Computed values

compound	space group	theory	net spin moment [Bohr magnetons per atom]
CoIr4	R-3m	r2SCAN	0.43
La3CoSi3	#12	r2SCAN	0.00
Sc6Co5Ni	#65	r2SCAN	0.14
CoPd5Cu6	#71	r2SCAN	0.00
Mn3Sb4(N2H4)2(OH)2S8	#2	r2SCAN+rVV10	0.00
Ti2O3F	#58	r2SCAN+U	0.00
Ni4Ir2GaSi	#115	r2SCAN	0.34
FePdTeO6	#5	r2SCAN+U	0.00